According to HSE06, BiScTe3 (R3m) has a theoretical energy gap of 1.31 eV.